Sc3RuC4 (Immm) / DFT-r2SCAN / ε′(633 nm) 7.0 / imaginary dielectric function ε2(633 nm) 14
BaSr₂Ga₂Si₂ (#71) / DFT-r2SCAN / ε′(633 nm) 11 / imaginary dielectric function ε2(633 nm) 12
SrPtGa2 (Cmcm) / DFT-r2SCAN / ε′(633 nm) -7.2 / imaginary dielectric function ε2(633 nm) 17
Hf₃Ir₃GaGe₂ (#189) / DFT-r2SCAN / ε′(633 nm) 8.4 / imaginary dielectric function ε2(633 nm) 20
YPd12Bi3 (P4/mmm) / DFT-r2SCAN / ε′(633 nm) -1.7 / imaginary dielectric function ε2(633 nm) 33
ZrWRh₆ (#123) / DFT-r2SCAN / ε′(633 nm) 2.2 / imaginary dielectric function ε2(633 nm) 46
Mg2AlSn (P21/m) / DFT-r2SCAN / ε′(633 nm) 18 / imaginary dielectric function ε2(633 nm) 44
SrAg₃Ga₉ (#12) / DFT-r2SCAN / ε′(633 nm) -25 / imaginary dielectric function ε2(633 nm) 27
Ac₄Ir₂S (#166) / r²SCAN+rVV10 / ε′(633 nm) -1.9 / imaginary dielectric function ε2(633 nm) 11
Sc₂Mg₂Ag₂AuZn (#115) / DFT-r2SCAN / ε′(633 nm) -5.5 / imaginary dielectric function ε2(633 nm) 8.3
TiNi3-type ThPd3 (P63/mmc) / DFT-r2SCAN / ε′(633 nm) 16 / imaginary dielectric function ε2(633 nm) 17
LaSnS (#129) / r²SCAN+rVV10 / ε′(633 nm) 3.3 / imaginary dielectric function ε2(633 nm) 4.8
Ca2Pt2Au (Immm) / DFT-r2SCAN / ε′(633 nm) -3.3 / imaginary dielectric function ε2(633 nm) 12
Hf₃NiRh₂InAl₂ (#38) / DFT-r2SCAN / ε′(633 nm) 5.8 / imaginary dielectric function ε2(633 nm) 22
B2 IrAl (#221) / DFT-r2SCAN / ε′(633 nm) 1.8 / imaginary dielectric function ε2(633 nm) 15
YNb₂Fe₂ (#139) / DFT-r2SCAN / ε′(633 nm) 6.4 / imaginary dielectric function ε2(633 nm) 26